Calculated properties

Formula & Space group & Functional & Remark & Static k value \\
\hline
Cs2PtF6 & P-3m1 & GGA-PBEsol & - & 6.4 \\
HgGa2S2Se2 & P1 & GGA-PBEsol & doubtful & 12.5 \\
Cd2BeS2Se & Imm2 & GGA-PBEsol & - & 9.7 \\
AlB5N6 & P3m1 & GGA-PBEsol & - & 8.0 \\